crystal	symmetry	system	theory	remark	result
4H-SiC	P63mc	Cd on Si's site, 4H polytype, charge -1, spin 1/2, on the hexagonal site of Si, about C1 symmetry, nucleus: Cd with 4 C at 2.13 to 2.22 Å, part of the defect, 2.22 Å from the atom with the most spin	HSE06	-	∫(ρ↑ − ρ↓) dV over the atom's Voronoi cell 0.076 electrons; atomic s spin population ρs (PAW sphere) -0.009 electrons; p-projected spin magnetization within the atom's PAW sphere 0.061 electrons; d-orbital spin population in the atom's PAW sphere 0.036 electrons; atomic f spin population ρf (PAW sphere) 0.003 electrons
β-Si₃N₄	P6₃/m	Ir atom occupying a Si lattice site, charge -1, spin 1, about Cs symmetry, nucleus: Ir with 5 N at 1.94 to 2.51 Å, part of the defect and with the most spin	PBEsol on HSE06 geometries	the ground state is unsure	∫(ρ↑ − ρ↓) dV over the atom's Voronoi cell 1.073 electrons
Si2N2O	Cmc21	F on O's site next to P on Si's site, charge -1, spin 1/2, about C1 symmetry, nucleus: P with 3 N at 1.74 to 2.13 Å and 1 Si at 2.49 Å, part of the defect and with the most spin	HSE06	this charge is never the stable one	∫(ρ↑ − ρ↓) dV over the atom's Voronoi cell 0.438 electrons; atomic s spin population ρs (PAW sphere) 0.016 electrons; p-projected spin magnetization within the atom's PAW sphere 0.240 electrons; d-orbital spin population in the atom's PAW sphere 0.032 electrons
monoclinic HfO₂	-	complex formed by an In atom occupying a Hf lattice site and H in an interstitial position, charge -1, spin 1/2, about C1 symmetry, nucleus: Hf with 7 O at 2.04 to 2.24 Å, 3.54 Å from the atom with the most spin	DD-PBE0 on HSE06 geometries	this charge is never the stable one	∫(ρ↑ − ρ↓) dV over the atom's Voronoi cell 0.011 electrons
hexagonal La₂O₃	P-3m1	Ti atom occupying a La lattice site, charge +2, spin 1/2, about Cs symmetry, nucleus: La with 7 O at 2.33 to 2.76 Å, 2.76 Å from the atom with the most spin, mean of 2 alike	DD-PBE0 on HSE06 geometries	-	∫(ρ↑ − ρ↓) dV over the atom's Voronoi cell -0.004 electrons
anatase (TiO₂)	-	Cr atom occupying a Ti lattice site, charge 0, spin 1, about C2v symmetry, nucleus: Cr with 6 O at 1.77 to 2.06 Å, part of the defect and with the most spin	PBEsol on HSE06 geometries	-	∫(ρ↑ − ρ↓) dV over the atom's Voronoi cell 1.829 electrons
GaN	-	complex formed by a Mn atom occupying a Ga lattice site and an O atom occupying a N lattice site, charge 0, spin 5/2, about Cs symmetry, nucleus: Mn with 3 N at 2.05 Å and 1 O at 2.16 Å, part of the defect and with the most spin	PBEsol on HSE06 geometries	-	∫(ρ↑ − ρ↓) dV over the atom's Voronoi cell 4.382 electrons
Ge	-	As–vacancy pair (E center), at the measured lattice, charge 0, spin 1/2, about Cs symmetry, nucleus: Ge with 4 Ge at 2.45 to 2.46 Å, 4.18 Å from the atom with the most spin	r2SCAN on HSE06 geometries	probably depends on the cell's size; sensitive to the k-mesh	∫(ρ↑ − ρ↓) dV over the atom's Voronoi cell 0.032 electrons